First-principles data

| compound | symmetry | theory | result |
|---|---|---|---|
| Sc₂NiAl₄Si₂ | I4/mmm | r²SCAN | scandium electric field gradient (Vzz) -0.15 ×10²¹ V/m²; asymmetry parameter η of the Sc EFG tensor 0.00; modulus of the scandium nuclear quadrupole coupling e²Qq/h 0.797 MHz; highest pure quadrupole resonance frequency of scandium 0.171 MHz; nickel electric field gradient (Vzz) 2.63 ×10²¹ V/m²; asymmetry parameter η of the Ni EFG tensor 0.00 |
| Nb₅S₈ | P312 | r2SCAN+rVV10 | Nb 4d partial density of states at the Fermi level per eV per Nb atom 0.54; S 3p partial density of states at the Fermi level per eV per S atom 0.095 |